Task: estimate the WC result for LiO4SbZn (I-4) (remark: doubtful: it includes the strain energy of another functional's geometry).
Answer: energy of formation -1.43 eV per atom

Task: estimate the B3PW91 result for GaSSbSe2 (R3m).
Answer: calculated smallest direct gap 1.707 eV

Q: What does r²SCAN give for L12 Pd3Sn (+3.6% (001) biaxial strain, out-of-plane dimension fixed)?
A: The energy relative to the unstrained cell is 41.55 meV/atom and the mean in-plane stress, positive in tension is 10.48 GPa.

Q: What does WC give for Al2PdRu (Fm-3m) (at the lattice parameters of Hf2RuPd)?
A: The calculated band gap is 0.00 eV.

Task: estimate the r²SCAN result for AlAs3GaIn (P3m1).
Answer: lowest optical phonon at the zone centre (negative if imaginary) 47.81 cm⁻¹, mean lattice thermal conductivity at 300 K 21.36 W/(m K), lattice thermal conductivity across the c axis at 300 K 23.80 W/(m K), lattice thermal conductivity along the c axis at 300 K 16.49 W/(m K) and mean lattice thermal conductivity at 300 K with a single isotope of each element 21.52 W/(m K)

Task: estimate the MS2 result for AlHfInTi (P4mm).
Answer: volume 18.4 Å³ per atom

Q: What does r²SCAN give for AsBiSb2Y4 (Cmmm) (under biaxial strain of -3.6% in the (001) plane)?
A: The volume is 27.6 Å³ per atom.

Task: estimate the r2SCAN+D3(BJ) result for XeF2 (xenon(II) fluoride) (I4/mmm) (remark: without LO-TO splitting).
Answer: top optical phonon 489 cm⁻¹

Q: What does HSE06 give for PdSbSr (P-6m2) (+3% [1-100] uniaxial strain, lateral dimensions fixed)?
A: The calculated band gap is 0.00 eV.

Task: estimate the LDA result for BrCl3Li3Na (Pm-3m).
Answer: mean electronic relative permittivity 3.025, long-wavelength refractive index (mean over directions) 1.739 and birefringence (extraordinary less ordinary index) 0.000

Q: What does MACE-MPA-0 (machine-learned potential) give for Al8HfY3 (P3m1) (remark: without LO-TO splitting)?
A: The top optical phonon is 362 cm⁻¹.

Task: estimate the DD-RSH-CAM result for LaC3O6H3 (R3m) (at the lattice parameters of LuC3O6H3).
Answer: calculated band gap 8.01 eV

Task: estimate the PBEsol+DMFT result for Sn2TiSe4Te2 (C2/m).
Answer: largest lasting moment of a d shell in the paramagnet 0.066 μB, largest instantaneous moment of a d shell 1.466 μB and mass enhancement of the quasiparticles 1.032

Task: estimate the r²SCAN result for Ba2O6SbTl (I4/m) (external pressure of 12 GPa) (remark: without LO-TO splitting).
Answer: top optical phonon 793 cm⁻¹

Task: estimate the SevenNet-0 (machine-learned potential) result for MnSiZn (P4/nmm) (remark: not the ground state).
Answer: energy of formation -0.10 eV per atom

Task: estimate the rVV10 result for SrPb2O2Cl2 (C2/m).
Answer: energy of formation -1.89 eV per atom